First-principles data

| formula | space group | system | method | remark | result |
|---|---|---|---|---|---|
| In2Ga2SSe3 | P3m1 | +0.5% uniaxial strain along [1-100] | PBE+D3(BJ) | - | V/N 26.0 Å³ per atom |
| PrFe2GaP | I4mm | - | LDA | doubtful | ΔHf -0.77 eV per atom |